First-principles data

compound  symmetry  case  method  remark  surface energy γ [J m-2]
CeTi2O6(11-20) slab  #162  10.1 Å thick film  SCAN+rVV10  doubtful: it includes the strain energy of another functional's geometry  1.35
Ti2Ni2Ga(101) slab  #127  9.6 Å thick film  DFT-PBEsol  -  2.22
MnRhPtAl(110) slab  #216  4.3 Å thick film  PET-OMat-S (machine-learned potential)  -  1.59
V5Mo4  I4/mmm  (110) surface, 6.4 Å film  DFT-PBEsol  -  3.06